Relaxed structures from a DFT study of Cr on B's site in Al7BN8 (Cm)

They can include metastable forms and reference structures, such as a clean host or a free molecule. Learned potentials proposed many of the starting structures, and made any amorphous part.

A periodic cell (Al105B14CrN120, charge +3), relaxed in r2SCAN with forces of up to 0.10 eV/Å left:
240
Lattice="9.7746 -9.1373 5.2844 -9.7746 -9.1373 -5.2844 4.8652 -9.1373 -10.5552" pbc="T T T"
Al -4.896 -16.654 -13.189
Al 0.07 -22.883 -13.141
N -1.819 -19.752 -13.122
N -1.819 -16.797 -13.122
Al 0.07 -13.665 -13.14
N 0.813 -21.351 -12.275
Cr -2.344 -18.275 -12.285
N 0.618 -18.274 -12.266
N -4.228 -15.231 -12.274
N 0.813 -15.197 -12.275
Al -2.405 -15.105 -12.231
N 2.967 -21.33 -10.67
N 2.967 -15.219 -10.67
N -1.915 -12.179 -10.682
N -1.871 -18.275 -10.582
Al -4.912 -15.222 -10.551
Al -0.016 -12.172 -10.553
N 3.127 -24.375 -10.525
Al 0.137 -21.342 -10.517
Al 4.87 -21.322 -10.549
Al 0.117 -18.275 -10.5
N 3.106 -18.274 -10.523
N -1.751 -15.228 -10.531
Al 0.137 -15.207 -10.517
Al 4.87 -15.227 -10.549
N 3.127 -12.173 -10.524
Al 2.459 -10.686 -9.655
N 5.5 -25.914 -9.63
Al 2.484 -22.886 -9.634
N 5.491 -22.822 -9.628
N 0.613 -19.792 -9.617
Al 2.512 -19.78 -9.623
N 5.478 -19.824 -9.63
N 0.613 -16.757 -9.617
Al 2.511 -16.769 -9.623
N -4.265 -16.729 -9.636
N 5.478 -16.725 -9.63
N -4.271 -13.74 -9.642
Al -2.392 -13.71 -9.629
N 0.603 -13.665 -9.624
Al 2.484 -13.662 -9.634
N 5.491 -13.727 -9.628
N 0.594 -10.68 -9.63
N 5.5 -10.634 -9.629
Al -2.406 -16.631 -9.546
Al 4.944 -22.833 -7.856
Al -4.817 -13.696 -7.862
Al 4.944 -13.717 -7.856
Al 4.879 -10.759 -7.904
Al -4.812 -10.675 -7.868
Al 0.056 -10.647 -7.854
N 3.036 -22.976 -7.79
N 7.926 -22.69 -7.806
N 7.913 -19.919 -7.795
Al 0.086 -19.813 -7.826
Al 4.951 -19.782 -7.848
Al 9.833 -19.801 -7.85
N 3.034 -19.676 -7.787
N 3.034 -16.873 -7.787
Al 4.951 -16.767 -7.848
Al 0.086 -16.736 -7.827
Al 9.833 -16.748 -7.85
N -1.835 -16.623 -7.766
N 7.913 -16.63 -7.795
N 7.926 -13.86 -7.806
N -1.848 -13.834 -7.795
Al 0.07 -13.712 -7.845
N 3.036 -13.573 -7.79
N -6.73 -10.791 -7.803
N 3.016 -10.781 -7.8
N -1.856 -10.534 -7.8
N 3.016 -7.494 -7.801
N 0.66 -21.33 -6.982
Al 2.498 -21.324 -6.969
N 5.704 -21.319 -7.008
B 7.331 -21.289 -6.991
N 10.424 -21.308 -6.98
N 0.823 -18.275 -7.005
B 2.455 -18.274 -6.983
N 5.537 -18.275 -6.988
Al 7.375 -18.275 -6.976
N 10.586 -18.274 -7.003
B 7.331 -15.261 -6.991
N -4.062 -15.228 -7.016
B -2.433 -15.215 -6.971
N 0.66 -15.22 -6.983
Al 2.498 -15.226 -6.969
N 5.704 -15.231 -7.007
N 10.424 -15.241 -6.981
B -7.315 -12.195 -7.026
N -4.226 -12.186 -7.003
Al -2.387 -12.181 -6.984
N 0.817 -12.178 -7.007
B 2.434 -12.193 -6.985
N 5.547 -12.181 -6.989
N -4.067 -9.137 -7.025
B -2.437 -9.137 -7.01
N 0.645 -9.137 -6.988
Al 2.472 -9.137 -6.981
N 5.674 -9.138 -7.011
Al 7.37 -12.307 -6.947
N 2.978 -18.274 -5.393
N 12.743 -18.274 -5.384
N -1.906 -15.228 -5.392
N 7.86 -15.233 -5.397
N -6.777 -12.207 -5.42
N 2.974 -12.174 -5.396
N -1.916 -9.137 -5.404
N 2.974 -6.099 -5.396
Al 4.877 -18.274 -5.273
N 8.012 -18.274 -5.253
Al 9.882 -18.274 -5.252
Al -0.005 -15.228 -5.267
Al 9.759 -15.239 -5.269
Al -4.876 -12.202 -5.293
N -1.753 -12.19 -5.258
Al 0.121 -12.187 -5.253
Al 4.863 -12.19 -5.266
N -6.624 -9.137 -5.263
Al -4.736 -9.137 -5.277
Al -0.018 -9.137 -5.277
N 3.113 -9.137 -5.252
Al 0.121 -6.087 -5.253
N 3.139 -21.327 -5.248
Al 5.011 -21.318 -5.249
Al 0.132 -18.274 -5.243
N 3.139 -15.222 -5.248
Al 5.011 -15.23 -5.249
N 8.024 -12.184 -5.247
Al 4.945 -9.137 -5.159
Al -7.282 -10.664 -4.489
Al -7.282 -7.61 -4.489
N 0.617 -19.825 -4.352
Al 2.497 -19.832 -4.368
N 5.496 -19.772 -4.356
Al 7.373 -19.758 -4.36
Al -2.389 -16.785 -4.356
N 5.496 -16.776 -4.356
Al 7.374 -16.79 -4.36
N 0.617 -16.724 -4.352
Al 2.497 -16.716 -4.367
Al 12.234 -16.725 -4.371
N -4.268 -13.684 -4.358
Al -2.385 -13.677 -4.361
N 0.611 -13.728 -4.352
Al 2.488 -13.738 -4.363
N 5.504 -13.672 -4.358
N -4.267 -10.689 -4.375
Al -2.369 -10.695 -4.386
N 5.51 -10.683 -4.351
N 0.592 -10.634 -4.353
Al 2.464 -10.635 -4.357
N -4.267 -7.585 -4.375
Al -2.369 -7.578 -4.386
N 0.592 -7.64 -4.353
Al 2.464 -7.638 -4.357
N 0.611 -4.546 -4.352
Al 2.488 -4.535 -4.362
N 10.368 -16.731 -4.345
Al 7.382 -13.702 -4.345
N 10.377 -13.746 -4.34
Al 7.369 -10.781 -4.261
Al 0.077 -16.765 -2.579
Al 9.831 -16.764 -2.569
Al 4.963 -16.736 -2.583
Al 0.076 -13.693 -2.578
Al 4.958 -13.715 -2.577
Al 9.844 -13.7 -2.561
Al -4.657 -10.695 -2.594
Al 0.066 -10.672 -2.573
Al 4.946 -10.652 -2.551
Al -4.657 -7.579 -2.593
Al 0.066 -7.602 -2.573
Al 4.946 -7.622 -2.551
Al 0.076 -4.581 -2.577
N -1.837 -16.879 -2.514
N 7.919 -16.877 -2.515
N 3.044 -16.62 -2.518
N 3.041 -13.826 -2.523
N -1.842 -13.582 -2.512
N 7.927 -13.577 -2.511
N -1.87 -10.788 -2.52
N 7.939 -10.788 -2.482
N 3.037 -10.532 -2.527
N 3.037 -7.741 -2.527
N -1.87 -7.486 -2.52
N -1.842 -4.692 -2.512
N 3.041 -4.448 -2.523
N 0.672 -18.274 -1.704
Al 2.511 -18.274 -1.731
Al -2.376 -15.237 -1.699
N 0.831 -15.228 -1.736
B 2.459 -15.216 -1.741
N 5.549 -15.225 -1.719
Al 7.387 -15.23 -1.7
N 10.592 -15.234 -1.722
B 12.208 -15.219 -1.701
B -2.411 -12.21 -1.707
N 0.656 -12.181 -1.712
Al 2.498 -12.18 -1.704
N 5.713 -12.183 -1.731
B 7.342 -12.196 -1.687
Al -2.358 -9.137 -1.698
N 0.813 -9.137 -1.734
B 2.449 -9.137 -1.715
N 5.548 -9.137 -1.712
Al 7.389 -9.137 -1.67
B -2.411 -6.064 -1.707
N 0.656 -6.093 -1.712
Al 2.498 -6.094 -1.703
Al -2.377 -3.036 -1.699
N 0.831 -3.045 -1.736
N 2.997 -15.205 -0.136
N 7.868 -12.183 -0.107
N 2.98 -9.137 -0.125
Al 0.129 -15.214 0.009
Al 4.899 -15.209 -0.008
N 8.022 -15.22 0.026
N 3.142 -12.172 0.018
Al 5.02 -12.176 0.029
Al 9.77 -12.184 0.018
Al 0.135 -9.137 0.029
Al 4.882 -9.137 0.011
N 8.03 -9.137 0.043
N 3.142 -6.102 0.019
Al 5.02 -6.098 0.029
Al 0.129 -3.06 0.009
Al 2.506 -13.654 0.904
N 5.507 -13.727 0.927
Al 7.389 -13.733 0.923
Al 2.498 -10.686 0.914
N 5.504 -10.632 0.927
Al 7.386 -10.626 0.929
Al 2.498 -7.588 0.914
N 5.504 -7.642 0.927
Al 2.505 -4.62 0.904
Al 9.852 -10.646 2.705
N 7.937 -10.532 2.77
B 7.348 -9.137 3.562
Al 9.762 -9.137 5.278

A periodic cell (Al105B14CrN120, charge +1, atomic moments summing to 1.8 μB), relaxed in r2SCAN:
240
Lattice="9.7746 -9.1373 5.2844 -9.7746 -9.1373 -5.2844 4.8652 -9.1373 -10.5552" pbc="T T T"
N -1.789 -19.859 -13.185
Al -4.879 -16.7 -13.16
N -1.789 -16.691 -13.185
Al 0.057 -22.874 -13.136
Al 0.057 -13.675 -13.136
N 0.817 -21.346 -12.281
Cr -2.324 -18.275 -12.296
N 0.574 -18.275 -12.269
N -4.242 -15.224 -12.275
N 0.817 -15.204 -12.281
Al -2.407 -15.138 -12.256
N 2.969 -21.327 -10.673
N 2.969 -15.222 -10.673
N -1.92 -12.179 -10.68
Al 4.866 -21.322 -10.551
Al -4.91 -15.227 -10.556
Al 4.866 -15.228 -10.55
Al -0.022 -12.177 -10.555
Al 4.859 -9.137 -10.555
N 3.118 -24.368 -10.531
Al 0.119 -21.33 -10.526
N -1.859 -18.275 -10.47
Al 0.048 -18.275 -10.489
N 3.101 -18.274 -10.532
N -1.766 -15.231 -10.533
Al 0.118 -15.219 -10.525
N 3.118 -12.181 -10.531
N 5.485 -25.91 -9.635
Al 2.478 -22.88 -9.64
N 5.486 -22.819 -9.631
N 0.618 -19.793 -9.617
Al 2.498 -19.777 -9.631
N 5.475 -19.821 -9.632
N 0.618 -16.757 -9.617
Al 2.498 -16.772 -9.631
N -4.287 -16.725 -9.629
Al -2.413 -16.673 -9.568
N 5.475 -16.728 -9.631
N -4.28 -13.735 -9.641
Al -2.4 -13.726 -9.638
N 0.596 -13.673 -9.63
Al 2.478 -13.669 -9.639
N 5.486 -13.73 -9.631
N 0.592 -10.683 -9.635
Al 2.466 -10.692 -9.65
N 5.486 -10.64 -9.635
Al 4.939 -22.843 -7.855
Al 9.827 -19.803 -7.85
Al 9.827 -16.747 -7.85
Al -4.821 -13.698 -7.863
Al 0.062 -13.716 -7.851
Al 4.939 -13.706 -7.855
Al -4.817 -10.674 -7.865
Al 4.896 -10.711 -7.876
Al 0.06 -10.648 -7.856
N 3.026 -22.969 -7.796
N 7.915 -22.677 -7.799
N 7.909 -19.914 -7.796
Al 0.071 -19.815 -7.837
Al 4.945 -19.783 -7.85
N 3.03 -19.674 -7.79
N 3.03 -16.876 -7.79
Al 4.945 -16.766 -7.85
Al 0.071 -16.735 -7.837
N -1.849 -16.614 -7.762
N 7.908 -16.636 -7.796
N 7.915 -13.873 -7.799
N -1.854 -13.833 -7.796
N 3.026 -13.581 -7.796
N -6.736 -10.79 -7.806
N 3.006 -10.792 -7.803
N -1.856 -10.535 -7.801
N 3.006 -7.482 -7.803
N 0.653 -21.327 -6.983
Al 2.492 -21.322 -6.974
N 5.696 -21.316 -7.011
B 7.327 -21.299 -6.997
N 10.419 -21.311 -6.984
N 0.814 -18.275 -7.008
B 2.446 -18.275 -6.989
N 5.532 -18.275 -6.988
Al 7.371 -18.275 -6.975
N 10.58 -18.275 -7.006
B 7.327 -15.251 -6.997
N -4.07 -15.228 -7.011
B -2.438 -15.223 -6.977
N 0.653 -15.223 -6.983
Al 2.492 -15.228 -6.974
N 5.696 -15.233 -7.011
N 10.418 -15.239 -6.984
Al 7.367 -12.274 -6.972
B -7.319 -12.197 -7.018
N -4.23 -12.187 -7.004
Al -2.39 -12.183 -6.985
N 0.808 -12.183 -7.011
B 2.432 -12.186 -6.995
N 5.532 -12.188 -6.991
N -4.069 -9.137 -7.025
B -2.437 -9.137 -7.006
N 0.649 -9.137 -6.993
Al 2.485 -9.138 -6.979
N 5.557 -9.137 -7.01
N 2.972 -18.275 -5.395
N 12.737 -18.275 -5.387
N -1.913 -15.225 -5.387
N 7.854 -15.233 -5.396
N -6.785 -12.208 -5.432
N 2.967 -12.178 -5.399
N -1.904 -9.137 -5.408
N 2.967 -6.096 -5.399
N 3.131 -21.324 -5.251
Al 5.007 -21.32 -5.252
Al 4.872 -18.275 -5.273
N 8.009 -18.275 -5.252
Al 9.882 -18.275 -5.252
Al -0.012 -15.227 -5.269
N 3.131 -15.225 -5.251
Al 5.007 -15.229 -5.252
Al 9.752 -15.235 -5.271
Al -4.884 -12.193 -5.292
N -1.753 -12.189 -5.259
Al 0.12 -12.187 -5.255
Al 4.864 -12.184 -5.271
N -6.634 -9.137 -5.259
Al -4.748 -9.138 -5.27
Al -0.009 -9.137 -5.279
Al 0.12 -6.088 -5.255
Al 0.124 -18.275 -5.248
N 8.009 -12.182 -5.249
N 3.098 -9.137 -5.242
Al 4.955 -9.137 -5.207
N 0.609 -19.824 -4.354
Al 2.49 -19.832 -4.366
N 5.491 -19.772 -4.356
Al 7.371 -19.763 -4.361
Al -2.394 -16.784 -4.358
N 5.491 -16.777 -4.356
Al 7.371 -16.787 -4.36
N 0.609 -16.725 -4.354
Al 2.491 -16.717 -4.366
N 10.367 -16.729 -4.351
Al 12.24 -16.72 -4.366
N -4.277 -13.682 -4.357
Al -2.393 -13.673 -4.361
N 0.608 -13.73 -4.354
Al 2.487 -13.736 -4.367
N 5.494 -13.677 -4.357
Al 7.374 -13.686 -4.354
Al -7.282 -10.671 -4.449
N -4.253 -10.689 -4.384
Al -2.374 -10.691 -4.383
N 0.592 -10.637 -4.351
Al 2.47 -10.633 -4.356
Al -7.282 -7.604 -4.449
N -4.253 -7.586 -4.384
Al -2.374 -7.583 -4.384
N 0.592 -7.638 -4.351
Al 2.47 -7.641 -4.356
N 0.608 -4.545 -4.354
Al 2.487 -4.538 -4.367
N 10.371 -13.739 -4.346
N 5.487 -10.686 -4.345
Al 7.362 -10.739 -4.284
Al 0.073 -16.763 -2.577
Al 9.835 -16.764 -2.572
Al 4.957 -16.737 -2.581
Al 0.072 -13.693 -2.579
Al 4.954 -13.713 -2.578
Al 9.836 -13.696 -2.566
Al -4.73 -10.703 -2.608
Al 0.059 -10.67 -2.573
Al 4.943 -10.65 -2.561
Al -4.73 -7.572 -2.608
Al 0.059 -7.605 -2.573
Al 4.943 -7.624 -2.561
Al 0.072 -4.582 -2.579
N -1.843 -16.879 -2.517
N 7.919 -16.877 -2.517
N 3.039 -16.622 -2.522
N 3.036 -13.822 -2.528
N -1.844 -13.582 -2.517
N 7.92 -13.579 -2.512
N -1.868 -10.783 -2.519
N 7.925 -10.798 -2.478
N 3.03 -10.533 -2.518
N 3.03 -7.742 -2.518
N -1.868 -7.492 -2.519
N -1.844 -4.693 -2.517
N 3.036 -4.452 -2.527
N 0.664 -18.275 -1.71
Al 2.505 -18.275 -1.715
Al -2.382 -15.233 -1.703
N 0.824 -15.226 -1.738
B 2.455 -15.215 -1.734
N 5.545 -15.224 -1.72
Al 7.384 -15.229 -1.7
N 10.583 -15.23 -1.726
B 12.206 -15.226 -1.711
B -2.422 -12.202 -1.709
N 0.654 -12.18 -1.713
Al 2.495 -12.18 -1.703
N 5.704 -12.183 -1.727
B 7.337 -12.188 -1.693
Al -2.403 -9.137 -1.701
N 0.811 -9.137 -1.733
B 2.445 -9.137 -1.714
N 5.541 -9.137 -1.708
Al 7.382 -9.137 -1.679
B -2.422 -6.073 -1.709
N 0.654 -6.094 -1.713
Al 2.495 -6.095 -1.703
Al -2.382 -3.042 -1.702
N 0.824 -3.049 -1.738
N 2.989 -15.204 -0.148
N 7.862 -12.186 -0.103
N 2.977 -9.138 -0.12
Al 0.125 -15.221 0.015
Al 4.891 -15.219 -0.007
N 8.021 -15.222 0.026
N 3.136 -12.174 0.021
Al 5.013 -12.18 0.029
Al 9.762 -12.185 0.016
Al 0.123 -9.137 0.024
Al 4.878 -9.137 0.01
N 8.021 -9.137 0.04
N 3.136 -6.101 0.021
Al 5.013 -6.095 0.029
Al 0.126 -3.054 0.015
Al 2.501 -13.66 0.908
N 5.498 -13.73 0.928
Al 7.381 -13.738 0.923
Al 2.493 -10.687 0.915
N 5.499 -10.633 0.928
Al 7.381 -10.628 0.926
Al 2.493 -7.588 0.915
N 5.499 -7.642 0.927
Al 2.501 -4.615 0.908
Al 9.848 -10.649 2.707
N 7.931 -10.534 2.768
B 7.344 -9.137 3.566

A periodic cell (Al105B14CrN120, charge -1, atomic moments summing to 3.3 μB), relaxed in r2SCAN:
240
Lattice="9.7746 -9.1373 5.2844 -9.7746 -9.1373 -5.2844 4.8652 -9.1373 -10.5552" pbc="T T T"
N -1.734 -20.076 -13.295
N -1.735 -16.475 -13.295
Al 0.038 -22.867 -13.124
Al -4.866 -16.717 -13.146
Al 0.038 -13.683 -13.124
N 0.838 -21.351 -12.274
Cr -2.291 -18.276 -12.335
N 0.502 -18.275 -12.271
N -4.248 -15.214 -12.273
N 0.837 -15.199 -12.274
Al -2.404 -15.133 -12.266
N 2.98 -21.328 -10.67
N 2.979 -15.222 -10.67
N -1.92 -12.173 -10.668
Al -4.906 -15.231 -10.559
Al -0.024 -12.18 -10.551
N 3.117 -24.362 -10.533
Al 0.11 -21.321 -10.528
Al 4.87 -21.325 -10.548
Al -0.007 -18.275 -10.454
N 3.089 -18.275 -10.539
N -1.769 -15.224 -10.525
Al 0.109 -15.229 -10.528
Al 4.87 -15.225 -10.547
N 3.117 -12.187 -10.533
Al 4.869 -9.138 -10.544
N -1.832 -18.275 -10.256
N 5.479 -25.905 -9.64
Al 2.478 -22.874 -9.64
N 5.488 -22.821 -9.63
N 0.632 -19.801 -9.612
Al 2.494 -19.779 -9.634
N 5.47 -19.818 -9.631
Al 2.493 -16.771 -9.634
N -4.301 -16.718 -9.623
Al -2.413 -16.69 -9.562
N 0.632 -16.749 -9.612
N 5.47 -16.732 -9.631
N -4.284 -13.731 -9.639
Al -2.402 -13.729 -9.636
N 0.598 -13.678 -9.632
Al 2.478 -13.675 -9.64
N 5.488 -13.729 -9.631
N 0.595 -10.684 -9.637
Al 2.472 -10.698 -9.644
N 5.48 -10.646 -9.641
Al 4.938 -22.846 -7.854
Al -4.82 -13.697 -7.862
Al 0.06 -13.716 -7.853
Al 4.937 -13.704 -7.854
Al -4.819 -10.669 -7.862
Al 4.909 -10.695 -7.863
Al 0.072 -10.646 -7.854
N 3.023 -22.96 -7.8
N 7.896 -22.621 -7.774
N 7.906 -19.899 -7.797
Al 0.055 -19.822 -7.844
Al 4.94 -19.783 -7.848
Al 9.822 -19.802 -7.847
N 3.027 -19.67 -7.791
N 3.027 -16.88 -7.791
Al 4.94 -16.767 -7.848
Al 0.054 -16.728 -7.844
Al 9.822 -16.747 -7.847
N 7.907 -16.65 -7.797
N 7.896 -13.928 -7.774
N -1.853 -13.823 -7.793
N 3.023 -13.59 -7.8
N -6.735 -10.783 -7.815
N 2.997 -10.817 -7.803
N -1.848 -10.533 -7.798
N 2.997 -7.458 -7.802
N -1.866 -16.574 -7.728
N 0.649 -21.328 -6.979
Al 2.489 -21.32 -6.977
N 5.685 -21.31 -7.012
B 7.333 -21.306 -7.011
N 10.416 -21.311 -6.983
N 0.8 -18.275 -7.012
B 2.44 -18.275 -6.996
N 5.529 -18.275 -6.985
Al 7.369 -18.275 -6.971
N 10.581 -18.275 -7.003
N -4.08 -15.226 -7.003
B -2.434 -15.237 -6.972
N 0.649 -15.223 -6.979
Al 2.489 -15.23 -6.977
N 5.686 -15.24 -7.012
B 7.333 -15.244 -7.011
N 10.416 -15.238 -6.983
Al 7.371 -12.28 -6.982
B -7.314 -12.207 -7.008
N -4.229 -12.184 -7.005
Al -2.389 -12.181 -6.981
N 0.804 -12.186 -7.01
B 2.433 -12.175 -7.004
N 5.526 -12.198 -6.989
N -4.062 -9.137 -7.023
B -2.426 -9.137 -7.004
N 0.673 -9.138 -6.996
Al 2.525 -9.138 -6.976
N 5.44 -9.138 -7.018
N -6.795 -12.212 -5.478
N 2.967 -18.274 -5.399
N 12.739 -18.275 -5.383
N -1.918 -15.217 -5.367
N 7.855 -15.239 -5.384
N 2.966 -12.179 -5.398
N -1.878 -9.137 -5.416
N 2.966 -6.096 -5.397
N 3.129 -21.321 -5.253
Al 5.008 -21.319 -5.254
Al 4.868 -18.275 -5.27
Al -0.018 -15.225 -5.265
N 3.13 -15.228 -5.253
Al 5.008 -15.23 -5.253
Al 9.75 -15.232 -5.266
Al -4.894 -12.176 -5.29
N -1.748 -12.189 -5.256
Al 0.124 -12.188 -5.253
Al 4.869 -12.181 -5.274
N -6.63 -9.138 -5.261
Al -4.746 -9.138 -5.262
Al 0.013 -9.137 -5.282
Al 0.123 -6.087 -5.253
Al 0.117 -18.275 -5.249
N 8.009 -18.274 -5.247
Al 9.884 -18.274 -5.248
N 8.006 -12.188 -5.241
N 3.089 -9.137 -5.223
Al 4.969 -9.137 -5.232
N 0.606 -19.824 -4.355
Al 2.488 -19.83 -4.366
N 5.492 -19.771 -4.355
Al 7.373 -19.764 -4.356
Al -2.397 -16.781 -4.355
N 5.492 -16.778 -4.355
Al 7.373 -16.785 -4.355
N 0.606 -16.726 -4.355
Al 2.488 -16.719 -4.365
N 10.37 -16.728 -4.352
Al 12.247 -16.714 -4.36
Al -2.405 -13.663 -4.355
N 0.611 -13.731 -4.353
Al 2.491 -13.733 -4.371
N 5.491 -13.681 -4.355
Al 7.373 -13.684 -4.352
Al -7.273 -10.682 -4.428
N -4.221 -10.684 -4.398
Al -2.363 -10.683 -4.386
Al 2.476 -10.632 -4.351
Al -7.274 -7.594 -4.427
N -4.221 -7.591 -4.397
Al -2.363 -7.591 -4.386
Al 2.476 -7.643 -4.351
N 0.611 -4.544 -4.353
Al 2.49 -4.541 -4.371
N -4.294 -13.673 -4.35
N 10.373 -13.734 -4.347
N 5.474 -10.694 -4.338
Al 7.362 -10.723 -4.278
N 0.594 -10.64 -4.346
N 0.594 -7.635 -4.346
Al 0.074 -16.763 -2.574
Al 9.846 -16.766 -2.569
Al 4.955 -16.741 -2.578
Al 0.071 -13.692 -2.579
Al 4.955 -13.713 -2.577
Al 9.834 -13.697 -2.568
Al -4.769 -10.736 -2.631
Al 0.05 -10.665 -2.569
Al 4.942 -10.65 -2.564
Al 0.05 -7.61 -2.569
Al 4.942 -7.623 -2.564
Al -4.77 -7.54 -2.631
Al 0.07 -4.583 -2.579
N -1.845 -16.878 -2.514
N 7.927 -16.879 -2.513
N 3.039 -16.629 -2.531
N 3.036 -13.812 -2.536
N -1.843 -13.582 -2.517
N 7.921 -13.589 -2.509
N -1.872 -10.771 -2.517
N 3.027 -10.531 -2.508
N 3.027 -7.743 -2.508
N -1.873 -7.504 -2.517
N -1.843 -4.693 -2.517
N 3.036 -4.462 -2.536
N 7.909 -10.837 -2.444
N 0.662 -18.275 -1.711
Al 2.505 -18.275 -1.707
Al -2.384 -15.23 -1.702
N 0.816 -15.222 -1.742
B 2.461 -15.205 -1.723
N 5.545 -15.227 -1.72
Al 7.386 -15.231 -1.696
N 10.579 -15.227 -1.725
B 12.207 -15.237 -1.72
B -2.429 -12.206 -1.702
N 0.651 -12.178 -1.713
Al 2.493 -12.179 -1.7
N 5.695 -12.185 -1.719
B 7.341 -12.174 -1.688
Al -2.456 -9.137 -1.7
N 0.812 -9.137 -1.729
B 2.446 -9.137 -1.711
N 5.539 -9.137 -1.707
Al 7.381 -9.137 -1.69
B -2.43 -6.069 -1.702
N 0.651 -6.096 -1.712
Al 2.493 -6.095 -1.7
N 0.816 -3.054 -1.742
Al -2.384 -3.045 -1.702
N 2.979 -15.201 -0.193
N 7.856 -12.194 -0.083
N 2.977 -9.137 -0.116
Al 0.128 -15.224 0.018
Al 4.88 -15.237 -0.005
N 8.026 -15.223 0.029
N 3.127 -12.178 0.028
Al 5.005 -12.185 0.033
Al 9.757 -12.188 0.019
Al 0.11 -9.137 0.019
Al 4.878 -9.137 0.009
N 8.014 -9.137 0.041
N 3.127 -6.097 0.028
Al 5.005 -6.09 0.032
Al 0.128 -3.051 0.018
Al 2.503 -13.676 0.919
N 5.481 -13.739 0.935
Al 7.37 -13.748 0.93
Al 2.49 -10.686 0.918
N 5.495 -10.635 0.93
Al 7.378 -10.63 0.929
Al 2.49 -7.589 0.918
N 5.495 -7.64 0.93
Al 2.503 -4.599 0.919
Al 9.849 -10.65 2.711
N 7.93 -10.534 2.771
B 7.347 -9.137 3.574
